Sc₃O (space group No. 182), +1% (0001) biaxial strain / PET-OMAD-S (machine-learned potential) / elastic strain energy 1.856 meV per atom / mean in-plane stress σ∥ (positive = tensile) 1.715 GPa
coesite (silicon(IV) oxide) (space group No. 15) / MVS / directional harmonic mean hole mass ⟨1/mh*⟩⁻¹ 3.461 m₀ / median energy of optical transitions 14.97 eV
C10H4Br4N2 (space group Cc), at 4 GPa / PET-MAD-S 1.6+D3(BJ) (machine-learned potential) (remark: without LO-TO splitting) / highest phonon wavenumber at q = 0 (without LO–TO splitting) 3267 1/cm
ordered BeS₀.₅Se₀.₅ (space group No. 122) / PBEsol+D3(BJ) / atomic volume 15 A^3/atom
naphthalene (C₁₀H₈), under 1 GPa / HSE06+D3 / me* 3.00 m₀
Ti₄W₅ (space group No. 164), -1% (101̄0) biaxial strain / r2SCAN / density of states within about 0.2 eV of the Fermi energy 1.149 states/eV per atom / elastic strain energy 3.281 meV per atom / mean in-plane stress σ∥ (positive = tensile) -3.221 GPa
MnNi₆In (space group No. 123) / SevenNet-l3i5 (machine-learned potential) / atomic volume 12 A^3/atom
Y₂TaNbSn₂ (space group No. 115), shear strain of +1.5% between the [110] and [001] directions / r2SCAN+SOC / density of states within about 0.2 eV of the Fermi energy 0.965 states/eV per atom / elastic strain energy 0.850 meV per atom / shear component of the stress tensor 0.765 GPa
Nb₁₁W (space group No. 71), under 5 GPa / GFN1-xTB (tight binding) / atomic volume 18 A^3/atom
strontium cobalt tungstate (space group No. 225), +1.6% (001) biaxial strain / HSE06 / net magnetization 0.3 Bohr magnetons per atom
C₂₀H₁₂As₄S₄ (space group No. 15) / LDA / directional harmonic mean hole mass ⟨1/mh*⟩⁻¹ 3.643 m₀
Zn₂PN₃ (space group No. 64) / r2SCAN / atomic volume 10 A^3/atom
BaPdAuGa (space group R3m), on the lattice of BaPdCuGa / r2SCAN / C13 53.05 GPa / C33 96.11 GPa / C44 19.09 GPa / VRH Poisson's ratio 0.353 / vL (polycrystal) 3.450 km s⁻¹ / vt (polycrystal) 1.643 km s⁻¹
EuHg (space group No. 221), CsCl-type input structure / r2SCAN / density of states within about 0.4 eV of the Fermi energy 2.611 states/eV per atom / near-EF spin polarization 76.22 % / maximum local spin moment 6.548 μB
HfNbS4 (space group P-3m1) / PET-OMat-S (machine-learned potential) (remark: doubtful: it includes the strain energy of another functional's geometry) / E_f -1.3 eV/atom
BaPdPt₂O₆ (space group No. 65), fixed SrPdPt₂O₆ cell / PBEsol+DMFT / computed energy band gap 0.0 eV
Zr₂TiMoN₄ (space group No. 10), -1.5% (100) biaxial strain / PET-MAD-S 1.6 (machine-learned potential) / atomic volume 11 A^3/atom
GeH3Cl (space group Cmc21), at 1 GPa / HSE06+D3 / minimum optical phonon frequency ω_min at the Γ point (imaginary modes negative) 54.57 1/cm
FeSeO (space group No. 14), -2.4% (100) biaxial strain / HSE06 / computed smallest direct gap 3.024 eV / elastic strain energy 16.87 meV per atom / mean in-plane stress σ∥ (positive = tensile) -9.549 GPa
Ca₆SSe₃Te₂ (space group No. 12) / PBEsol / directional harmonic mean hole mass ⟨1/mh*⟩⁻¹ 0.365 m₀
Mo₃Al₂C (space group No. 213), +1.6% strain along [111], no Poisson relaxation / PBEsol / density of states within about 0.4 eV of the Fermi energy 0.678 states/eV per atom / elastic strain energy 3.920 meV per atom / tension-positive uniaxial stress 6.099 GPa
Mo₃Fe (space group No. 223), fixed V₃Fe cell / PET-OMat-S (machine-learned potential) / Voigt–Reuss–Hill shear modulus 161.8 GPa / VRH-averaged elastic modulus E 437.6 GPa / C11 806.6 GPa / C12 335.4 GPa / C44 125.3 GPa / VRH Poisson's ratio 0.352
ZrMn₂Pd₉ (space group No. 123), +2.4% [100] uniaxial strain / PBEsol+SOC / net magnetization 0.7 Bohr magnetons per atom
Ga₃Al₂P₄Sb (space group No. 160), -0.75% (112̄0) biaxial strain / HSE06 / computed smallest direct gap 0.742 eV / median energy of optical transitions 5.194 eV
Ti₂NiZn₅ (space group No. 139), +1% (110) biaxial strain / PBEsol / atomic volume 14 A^3/atom
lithium rubidium molybdate (space group No. 159), +1% (0001) biaxial strain / HSE06+BSE / electron–hole binding energy of the lowest direct excitonic state 3.216 eV / lowest optically allowed excitonic transition energy 4.170 eV / index of refraction n at a wavelength of 589 nm accounting for electron-hole attraction 1.716
Rb2Sc2Bi2S (space group I4/mmm) / r2SCAN-L (remark: doubtful: it includes the strain energy of another functional's geometry) / E_f -1.1 eV/atom
SrPd2GeP (space group I4mm) / r2SCAN / density of states within about 0.2 eV of the Fermi energy 0.422 states/eV per atom
LaSm₃N₄ (space group No. 221), -2.4% [110] uniaxial strain / r2SCAN (remark: doubtful: the average over energy may be far from the value at the Fermi level itself, and can even change the other way) / density of states within about 0.2 eV of the Fermi energy 0.457 states/eV per atom
Ba6SiGeO2 (space group I-42m), -3% uniaxial strain along [110] / PET-OMat-S (machine-learned potential) / elastic strain energy 4.493 meV per atom / tension-positive uniaxial stress -1.551 GPa
Co₆Sn₅Al (space group No. 65), +2.4% (010) biaxial strain / r2SCAN / density of states within about 0.4 eV of the Fermi energy 0.248 states/eV per atom / near-EF spin polarization 16.53 % / maximum local spin moment 1.041 μB / elastic strain energy 7.822 meV per atom / mean in-plane stress σ∥ (positive = tensile) 3.325 GPa
Rn (space group P63/mmc) / rVV10 (remark: doubtful: two programs disagree under rVV10) / atomic volume 59 A^3/atom